Compound & Symmetry & System & Method & Remark & Result \\
\hline
GaAlO3 & Pm-3m & - & LDA & - & near-Fermi-level density of states (DOS, window half-width ≈ 0.2 eV) 0.443 states/eV per atom \\
Li4In2GaSb & R-3m & - & PBEsol & - & near-Fermi-level density of states (DOS, window half-width ≈ 0.2 eV) 0.312 states/eV per atom \\
AuAg2Sb3 & Fmm2 & constrained to the AuAg2In3 lattice & LAK & doubtful & near-Fermi-level density of states (DOS, window half-width ≈ 0.2 eV) 0.396 states/eV per atom \\
WVS3Te & P3m1 & - & PBE+D3(BJ) & - & near-Fermi-level density of states (DOS, window half-width ≈ 0.2 eV) 0.415 states/eV per atom; degree of spin polarisation around E_F -47.58 %; maximum spin magnetic moment on a single atom 0.615 μ_B \\
SrCu2Sb2 & P4/nmm & (001)-plane biaxial strain: +1%, cell clamped out of plane & rev-vdW-DF2 & - & near-Fermi-level density of states (DOS, window half-width ≈ 0.2 eV) 0.330 states/eV per atom; E_strain 1.987 meV per atom; ⟨σ_∥⟩ (tension positive) 1.261 GPa \\
MgLaTl & P-62m & +1.6% uniaxial strain along [11-20] & PBEsol & doubtful & near-Fermi-level density of states (DOS, window half-width ≈ 0.2 eV) 0.276 states/eV per atom \\
TaSi4C5 & P3m1 & (0001) in-plane biaxial strain of +1.5% & PBEsol & - & near-Fermi-level density of states (DOS, window half-width ≈ 0.2 eV) 0.249 states/eV per atom; E_strain 7.648 meV per atom; ⟨σ_∥⟩ (tension positive) 7.339 GPa \\
MoW & P3m1 & - & r2SCAN & - & near-Fermi-level density of states (DOS, window half-width ≈ 0.2 eV) 0.715 states/eV per atom \\